Simulation summary

compound & space group & case & method & remark & result & experiment \\
\hline
B2PSb & R3m & at 8 GPa & DFT (LDA) & - & volume per atom 13.8 Å³ per atom & - \\
triclinic silicon(IV) oxide & P1, triclinic & +1% isotropic strain within the (001) plane & DFT-PBEsol & - & lattice parameter along the a axis 4.999 Å; b 7.203 Å; c-axis lattice parameter 7.074 Å; density 1.896 g cm⁻³; mean nearest-neighbor separation 1.632 Å; shortest bond length from Si to its first coordination sphere 1.621 Å & unstrained SiO2 (α-tridymite, triclinic (pseudo-orthorhombic), P1): density = 2.281 g/cm³ \\
InGa2As2Sb & Imm2 & -2% biaxial strain in the (001) plane & DFT-PBEsol & - & longest Sb–neighbour distance in the first coordination sphere 2.753 Å; strain perpendicular to the (001) plane 1.915 % & - \\
cubic ordered Si$_{0.375}$Ge$_{0.625}$ & P-43m, cubic & -1% isotropic strain within the (001) plane & DFT-PBE & - & frequency of the lowest Γ-point optical mode (negative values denote imaginary frequencies) 84.27 cm-1 & - \\
tetragonal ordered In$_{0.5}$Al$_{0.5}$N & I4$_{1}$/amd, tetragonal & - & DFT-PBE & - & volume per atom 10.9 Å³ per atom & - \\
CoAu4 & P-1 & - & DFT-PBEsol & - & density 17.72 g cm⁻³; mean nearest-neighbor separation 2.775 Å; lattice parameter along the a axis 3.935 Å; b 4.896 Å; c-axis lattice parameter 4.902 Å; mean bond length between the Au site and its 12 nearest neighbours 2.824 Å & - \\
K2CdF2Cl2 & P4/mmm & - & PBEsol+D3 & doubtful: it includes the strain energy of another functional's geometry & ΔH$_{f}$ -2.13 eV/atom & - \\
TiMo3N4 & P2/m & -0.8% biaxial strain in the (001) plane & SevenNet-l3i5 (machine-learned potential) & - & volume per atom 10.0 Å³ per atom & - \\
orthorhombic ordered Hf$_{0.5}$Zr$_{0.5}$SiO$_{4}$ & Immm, orthorhombic & - & HSE03 & - & calculated smallest direct gap 2.988 eV & - \\
monoclinic HfWO$_{5}$ & Cm, monoclinic & +0.5% isotropic strain within the (100) plane & DFT-PBEsol & doubtful & CBM effective mass 0.70 m_e & - \\
monoclinic SrCr$_{2}$F$_{10}$ & C2, monoclinic & - & PBE+U & - & ΔH$_{f}$ -3.05 eV/atom & - \\
trigonal ordered Ga$_{0.5}$Al$_{0.5}$N & P3m1, trigonal & P3m1-ordered, unlike-pair fraction 33% & MACE-MPA-0 (machine-learned potential) & - & volume per atom 11.2 Å³ per atom & - \\